Simulation summary

According to HSE06, Ag3Cr7O12 in No. 193 (carriers: holes) (remark: without spin-orbit coupling) has a minimum effective mass of holes over all directions at the HSE06 level of 5.94 mₑ, an assured hole density-of-states effective mass (HSE06) of 10.92 mₑ, a p-type Fermi surface complexity factor calculated with the HSE06 hybrid functional of 2.8, an assured N_v*K* for holes (HSE06) of 1.5 and a minimum same-k energy spacing between the topmost valence band and the next near the valence band maximum in HSE06 of 0.00 eV.
According to HSE06, ordered W0.5Mo0.5S4 in No. 38 (carriers: holes) has a minimum effective mass of holes over all directions at the HSE06 level of 0.70 mₑ, an assured hole density-of-states effective mass (HSE06) of 1.36 mₑ, a p-type Fermi surface complexity factor calculated with the HSE06 hybrid functional of 1.3, an assured N_v*K* for holes (HSE06) of 1.3 and a minimum same-k energy spacing between the topmost valence band and the next near the valence band maximum in HSE06 of 0.03 eV.
According to HSE06, GePo in No. 198 (carriers: holes) has a minimum effective mass of holes over all directions at the HSE06 level of 0.09 mₑ, a HSE06 hole effective mass along the heaviest direction of 0.09 mₑ, an assured hole density-of-states effective mass (HSE06) of 0.71 mₑ, a p-type Fermi surface complexity factor calculated with the HSE06 hybrid functional of 23.3, an assured N_v*K* for holes (HSE06) of 23.3 and a minimum same-k energy spacing between the topmost valence band and the next near the valence band maximum in HSE06 of 0.77 eV.
According to HSE06, Pb4MnTi3O12 in No. 107 (carriers: holes) (remark: without spin-orbit coupling) has a minimum effective mass of holes over all directions at the HSE06 level of 0.42 mₑ, a HSE06 hole effective mass along the heaviest direction of 1.01 mₑ, a valence-band DOS effective mass m_d* from HSE06 of 0.59 mₑ, an assured hole density-of-states effective mass (HSE06) of 0.59 mₑ, a p-type Fermi surface complexity factor calculated with the HSE06 hybrid functional of 1.2 and an assured N_v*K* for holes (HSE06) of 1.2.